Heusler Co2MnSi, dilute P solute by r²SCAN (remark: it replaces Si; with a chemical potential of -1.51 eV for the replaced atom) -> solution enthalpy referenced to the pure solute element -1.11 eV
δ-TaN (Fm-3m), dilute Ru solute by r²SCAN (remark: it replaces Ta; with a chemical potential of -0.6 eV for the replaced atom) -> solution enthalpy referenced to the pure solute element 2.23 eV
YMgAg (P-62m), dilute Si solute by r²SCAN (remark: it replaces Ag; with a chemical potential of -0.63 eV for the replaced atom) -> solution enthalpy referenced to the pure solute element -1.82 eV
HfMn6Ge6 (P6/mmm), dilute S solute by r²SCAN (remark: it replaces Ge; with a chemical potential of 0.0 eV for the replaced atom) -> solution enthalpy referenced to the pure solute element -0.04 eV
Ti4BN2 (Cmcm), dilute point defect O_N by r²SCAN (remark: with a chemical potential of -3.64 eV for the replaced atom) -> solution enthalpy referenced to the pure solute element -5.22 eV
pyrite-type platinum dibismuthide, dilute Cu solute by r2SCAN+rVV10 (remark: it replaces Pt; with a chemical potential of -0.8 eV for the replaced atom) -> solution enthalpy referenced to the pure solute element 0.61 eV
L12 Cu3Ag (Pm-3m), dilute Ta solute by r²SCAN (remark: it replaces Ag; with a chemical potential of 0.0 eV for the replaced atom) -> solution enthalpy referenced to the pure solute element 0.71 eV
silver subfluoride (Ag2F) (P-3m1), dilute Si solute by r²SCAN (remark: it replaces Ag; with a chemical potential of -0.2 eV for the replaced atom) -> solution enthalpy referenced to the pure solute element -1.01 eV
V3Au2 (I4/mmm), dilute Rh solute by r²SCAN (remark: it replaces Au; with a chemical potential of -0.21 eV for the replaced atom) -> solution enthalpy referenced to the pure solute element -0.47 eV
Ta3S2 (Aem2), dilute Se solute by r²SCAN (remark: it replaces S; with a chemical potential of -2.18 eV for the replaced atom) -> solution enthalpy referenced to the pure solute element -1.48 eV
Ba2Mn3Sb2O2 (I4/mmm), dilute point defect F_O by r²SCAN (remark: with a chemical potential of -3.82 eV for the replaced atom) -> solution enthalpy referenced to the pure solute element -4.38 eV
ScRh6P4 (P-6), dilute Pd solute by r²SCAN (remark: it replaces Rh; with a chemical potential of -0.95 eV for the replaced atom) -> solution enthalpy referenced to the pure solute element -0.41 eV
tetragonal diiron boride (I4/mcm), dilute point defect Zr_Fe by r²SCAN (remark: with a chemical potential of -0.19 eV for the replaced atom) -> solution enthalpy referenced to the pure solute element 1.26 eV
titanium trialuminide (I4/mmm), dilute W solute by r²SCAN (remark: it replaces Ti; with a chemical potential of -1.75 eV for the replaced atom) -> solution enthalpy referenced to the pure solute element -0.90 eV
Cr (Im-3m), dilute Y solute by r²SCAN (remark: it replaces Cr) -> solution enthalpy referenced to the pure solute element 3.06 eV, E_sol at the solubility limit 3.06 eV, volume change of the host lattice 23.4 Å³ per solute atom, solute magnetic moment 0.1 Bohr magnetons
Hf2Ga3 (Fdd2), dilute Zn solute by r²SCAN (remark: it replaces Ga; with a chemical potential of -0.39 eV for the replaced atom) -> solution enthalpy referenced to the pure solute element -0.02 eV
MoRu3 (P-6m2), dilute Sn solute by r²SCAN (remark: it replaces Ru; with a chemical potential of -0.04 eV for the replaced atom) -> solution enthalpy referenced to the pure solute element 0.17 eV
low-temperature Mn4Al11, dilute Sn solute by r²SCAN (remark: it replaces Al; with a chemical potential of -0.1 eV for the replaced atom) -> solution enthalpy referenced to the pure solute element 0.99 eV
nickel monosilicide (Pmmn), dilute Sb solute by r²SCAN (remark: it replaces Si; with a chemical potential of -0.16 eV for the replaced atom) -> solution enthalpy referenced to the pure solute element 2.21 eV
rock-salt TiN (Fm-3m), dilute Zn solute by r²SCAN (remark: it replaces Ti; with a chemical potential of -2.86 eV for the replaced atom) -> solution enthalpy referenced to the pure solute element 1.08 eV
LiMg2Ga (Fm-3m), dilute Pd solute by r²SCAN (remark: it replaces Ga; with a chemical potential of -0.6 eV for the replaced atom) -> solution enthalpy referenced to the pure solute element -2.21 eV
PrPdZn (P-62m), dilute Ca solute by r²SCAN (remark: it replaces Pr; with a chemical potential of -0.68 eV for the replaced atom) -> solution enthalpy referenced to the pure solute element -0.38 eV
WRu7 (P-6m2), dilute Sn solute by r²SCAN (remark: it replaces Ru; with a chemical potential of -0.01 eV for the replaced atom) -> solution enthalpy referenced to the pure solute element 0.72 eV
CoRu7 (P-6m2), dilute Cu solute by r²SCAN (remark: it replaces Co; with a chemical potential of 0.0 eV for the replaced atom) -> solution enthalpy referenced to the pure solute element 0.49 eV
Re3As7 (Im-3m), dilute Al solute by r²SCAN (remark: it replaces As; with a chemical potential of 0.0 eV for the replaced atom) -> solution enthalpy referenced to the pure solute element -1.86 eV
2H-NbSe2 (P63/mmc), dilute B solute on Se's site by r2SCAN+rVV10 (remark: with a chemical potential of -0.72 eV for the replaced atom) -> solution enthalpy referenced to the pure solute element 2.43 eV
SrRuO3 (I4/mcm), dilute As solute by r²SCAN (remark: it replaces Ru; with a chemical potential of -1.12 eV for the replaced atom) -> solution enthalpy referenced to the pure solute element -1.00 eV
Nb (Im-3m), dilute Sn solute by r²SCAN (remark: it replaces Nb) -> solution enthalpy referenced to the pure solute element -0.82 eV, E_sol at the solubility limit 0.09 eV, volume change of the host lattice 2.8 Å³ per solute atom, maximum binding energy between the solute and a neighbouring vacancy 0.48 eV
LaB2C2 (P4/mbm), dilute point defect N_C by r²SCAN (remark: with a chemical potential of -0.46 eV for the replaced atom) -> solution enthalpy referenced to the pure solute element -1.38 eV
ZrPtGe (Pnma), dilute S solute by r²SCAN (remark: it replaces Ge; with a chemical potential of -0.78 eV for the replaced atom) -> solution enthalpy referenced to the pure solute element -0.09 eV
Ti4GeSi7 (P-1), dilute As solute by r²SCAN (remark: it replaces Ge; with a chemical potential of 0.0 eV for the replaced atom) -> solution enthalpy referenced to the pure solute element 0.19 eV
Hf3Si2 (P4/mbm), dilute Sb solute by r²SCAN (remark: it replaces Si; with a chemical potential of -1.33 eV for the replaced atom) -> solution enthalpy referenced to the pure solute element -0.22 eV